Calculated properties

Q: What does r2SCAN+U give for Be4NiO5 in #36?
A: The shear modulus is 132.6 GPa and the Young's modulus E is 331 GPa.

Q: What does a study of an altermagnet's splitting in HSE06 (with r2SCAN+U's k-mesh correction) give for CuBeO2 in #131 (remark: from a coarse k-mesh)?
A: The average altermagnetic spin splitting (HSE06) is 0.248 eV.

Task: estimate the r2SCAN result for BiThPaO6 in Imm2.
Answer: bulk modulus 192 GPa

Q: What does PBEsol+DMFT at 600 K with a fixed double counting give for NbVTe4 in #164 (double counting: fixed, kelvin: 600)?
A: The magnetic-ion share of the DMFT DOS at the gap edge where that share is smaller (0 if gapless or if a wide band sets the gap) is 0.00 %.

Q: What does r2SCAN give for Sc2ZrTaN5 in #12 (no spin)?
A: The calculated density is 6.39 g/cm^3 and the cohesive energy of the solid is 6.83 eV atom⁻¹.

Task: estimate the r2SCAN+rVV10 result for Sc4Zr5S9 in P-6m2.
Answer: bulk modulus 132 GPa

Q: What does r2SCAN+rVV10 give for VWN3 in #26?
A: The volume is 9.6 Å3/atom.

Task: estimate the diffusion Monte Carlo on cohesion (with LDA's fixed nodes) result for Ca2AlF7 in #62.
Answer: E_coh (DMC) 5.44 eV atom⁻¹